Computed values

Q: What does r²SCAN give for a (112) slab of DyPt₂Ge₂ [P4/nmm] (PtGe-terminated, with Dy₂Pt₂Ge₂ beneath)?
A: The electron work function is 4.27 eV.

Task: estimate the r²SCAN result for the (10-1) surface of TiSn9O20 [C2/m] (ending in 5 O over TiSn9O10, from the bulk band edges).
Answer: conduction band minimum below the vacuum level 5.77 eV

Q: What does HSE give for the (100) surface of BaUTiO6 [P21/c] (ending in Ba over O, from the bulk band edges)?
A: The conduction band minimum below the vacuum level is 0.79 eV.

Task: estimate the HSE result for S substituting for F (S_F) in Mg₅(BO₃)₃F [Pnma] (remark: further charges may be stable).
Answer: (0/-) thermodynamic transition level above the valence band edge 2.77 eV and (0/-) thermodynamic transition level below the conduction band edge 4.50 eV

Q: What does r2SCAN+rVV10 give for a (102̄) slab of C₆H₆CuN₈O₄ [P2₁/c] (terminated by half a plane of H, with half a plane of H and CH beneath, from the bulk band edges)?
A: The ionisation energy is 5.86 eV.

Task: estimate the PBE0 result for a defect pair of Sc substituting for Hf and Lu substituting for Hf (Sc_Hf–Lu_Hf) in monoclinic HfO₂ (remark: the host may rearrange around Lu_Hf–Sc_Hf(+2); the host may rearrange around Lu_Hf–Sc_Hf(+1)).
Answer: (2+/+) thermodynamic transition level above the valence band edge 0.62 eV

Task: estimate the HSE result for Ca vacancy in Ca3MgO4 [Cmmm] (site 2a at 0 0 0) (remark: further charges may be stable).
Answer: (2+/2-) thermodynamic transition level above the valence band edge 0.71 eV and (2+/2-) thermodynamic transition level below the conduction band edge 4.90 eV

Q: What does r²SCAN give for a (0001) slab of Sc₄Ir₂Cu [R3̄m] (Sc-terminated, with Ir beneath)?
A: The electron work function is 2.82 eV.

Task: estimate the r²SCAN result for a neutral Ta vacancy (V_Ta) in TaIr [Pmma] (2e site (0.25, 0, 0.05), under Ta-rich conditions).
Answer: formation energy without structural relaxation 3.46 eV and net magnetic moment change Δμ 0.0 μ_B

Q: What does r²SCAN give for the (101) surface of CaSi2B2O8 [Pnma] (ending in 2 O over Ca)?
A: The out-of-plane displacement of outer oxygen atoms (positive away from the slab centre) is 0.02 angstrom.

Task: estimate the r²SCAN result for a defect pair of a C vacancy and Cl substituting for C (V_C–Cl_C) in 4H-SiC (remark: Cl_C–v_C(0) has rearranged away from the named sites).
Answer: binding energy Eb ((Cl_C–V_C)⁰ formed from Cl_C⁰ + V_C⁰, positive = bound) 2.95 eV

Task: estimate the HSE result for a randomly substituted solid solution of CdSTe (90% Te) [P6₃mc].
Answer: theoretical fundamental gap including spin–orbit effects 1.32 eV, theoretical Eg bowing factor 1.31 eV and SOC-corrected bandgap bowing parameter 1.40 eV

Task: estimate the r2SCAN+rVV10 result for a randomly substituted solid solution of CuAl(Te₀.₁₀₄S₀.₈₉₆)₂ [I4̄2d].
Answer: ΔEf -0.89 eV atom⁻¹

Task: estimate the r²SCAN result for a (010) slab of YScAu₆ [Pmm2] (terminated by half a plane of ScAu, with 2 Au beneath).
Answer: mean in-plane tensile surface stress 1.3 N/m

Q: What does r²SCAN give for a (101̄0) slab of HoCd₂ [P6/mmm] (Cd-terminated, with Ho beneath)?
A: The surface energy per unit area is 1.26 J/m^2.

Task: estimate the r2SCAN with HSE06 band edges result for F substituting for O (F_O) in Ca₂LaNbO₆ [Pc] (Wyckoff site 2a, (x, y, z) = (0.97, 0.47, 0.81), atomic chemical potentials minimizing the defect formation energy) (remark: further charges may be stable).
Answer: formation energy at the VBM for charge state +1 -3.26 eV and formation energy at the VBM for charge state 0 0.96 eV

Task: estimate the r2SCAN+rVV10 result for a (102) slab of C₁₂H₁₀O₂PbS₂ [P2₁/c] (terminated by half a plane of H, with half a plane of H, half a plane of HC, half a plane of C, half a plane of CS, half a plane of C, half a plane of C, half a plane of O, half a plane of PbH₂C₂, half a plane of O, half a plane of C, half a plane of C, half a plane of CS, half a plane of C, half a plane of HC, half a plane of H, half a plane of H and H beneath).
Answer: out-of-plane displacement of outer hydrogen atoms (positive away from the slab centre) 0.20 angstrom

Task: estimate the r²SCAN result for the (10-11) surface of Sc2RuZn3 [R-3m] (ending in half a plane of Sc over Zn).
Answer: electron work function 3.79 eV

Task: estimate the PBE0 result for Y substituting for Hf (Y_Hf) in HfZrO₄ [Pc] (ordered mixed crystal).
Answer: (0/-) thermodynamic transition level above the valence band edge 0.98 eV

Task: estimate the r2SCAN+rVV10 with HSE06 band edges result for S on Cd's site in Cd4Te3S [Pmn21] (site 2a at 0 0.83 0.46) (remark: further charges may be stable).
Answer: (+/0) thermodynamic transition level above the valence band edge 0.28 eV, (+/0) thermodynamic transition level below the conduction band edge 1.36 eV, (0/2-) thermodynamic transition level above the valence band edge 1.11 eV and (0/2-) thermodynamic transition level below the conduction band edge 0.53 eV

Q: What does r²SCAN give for a (100) slab of Pd₇Se₄ [P2₁2₁2] (Pd-terminated, with Se beneath)?
A: The out-of-plane displacement of outer palladium atoms (positive away from the slab centre) is -0.30 angstrom.

Task: estimate the r2SCAN+rVV10 result for a neutral Se vacancy (V_Se) in 3R-MoSeS (μ_Se at the Se-rich limit).
Answer: formation energy without structural relaxation 3.02 eV and net magnetic moment change Δμ 0.0 μ_B

Task: estimate the r²SCAN result for a (101̄0) slab of Zr₂Ta₃Ir [P6₃/mmc] (terminated by half a plane of Ir, with 2 Ta beneath).
Answer: electron work function 4.41 eV

Task: estimate the r2SCAN with HSE06 band edges result for N substituting for O (N_O) in LiCuO [I4/mmm].
Answer: (0/-) thermodynamic transition level above the valence band edge 1.18 eV and (0/-) thermodynamic transition level below the conduction band edge 1.11 eV

Q: What does r²SCAN give for a (101̄0) slab of YPt₂B [P6₂22] (Pt-terminated, with Y₂B₂ beneath)?
A: The electron work function is 3.38 eV.

Q: What does HSE give for C on O's site next to Zr on In's site in bixbyite In2O3 [Ia-3] (remark: the host may rearrange around C_O–Zr_In(+5); C_O–Zr_In(+5) may not be converged)?
A: The spin magnetic moment in the +5 charge state is 0 μ_B.

Q: What does DD-RSH-CAM give for a Mg vacancy (V_Mg) in MgCdZn₂Te₄ [I4̄2m] (remark: further charges may be stable)?
A: The (3+/2+) thermodynamic transition level above the valence band edge is 0.17 eV, the (3+/2+) thermodynamic transition level below the conduction band edge is 2.57 eV, the (2+/0) thermodynamic transition level above the valence band edge is 0.32 eV, the (2+/0) thermodynamic transition level below the conduction band edge is 2.42 eV, the (0/-) thermodynamic transition level above the valence band edge is 0.86 eV and the (0/-) thermodynamic transition level below the conduction band edge is 1.87 eV.

Q: What does DD-RSH-CAM give for N on O's site in BaSi6ON8 [Imm2] (remark: further charges may be stable)?
A: The (0/-) thermodynamic transition level above the valence band edge is 2.28 eV and the (0/-) thermodynamic transition level below the conduction band edge is 4.44 eV.

Task: estimate the r²SCAN result for a (001) slab of CsNaMoO₄·2H₂O [P2₁2₁2₁] (Na-terminated, with O beneath, from the bulk band edges).
Answer: ionisation energy 6.54 eV

Task: estimate the r2SCAN+rVV10 with HSE06 band edges result for C₁₁H₁₀O₃ [P2₁].
Answer: n-type doping limit (E_CBM − EF) 0.61 eV

Q: What does r²SCAN give for a (100) slab of Sc₈Ru₂Ga [Imm2] (Sc₈Ru₂Ga-terminated, with Sc₈Ru₂Ga beneath)?
A: The surface energy per unit area is 1.36 J/m^2.

Task: estimate the r2SCAN with HSE06 band edges result for chalcopyrite AgAlSe₂.
Answer: Fermi-level limit for hole doping measured upward from the top of the valence band -0.17 eV and n-type doping limit (E_CBM − EF) 0.80 eV